First-principles data

| crystal | case | theory | widening of the opening (mean in-plane move of the nearest atoms away from the guest) [Å] | largest displacement of an atom of the sheet [Å] | deformation energy of the sheet [eV] |
|---|---|---|---|---|---|
| one H2 molecule on free-standing graphene with a four-atom hole (one C and its three neighbours) | at the penetration transition state | r2SCAN+rVV10 | 0.02 | 0.03 | 0.03 |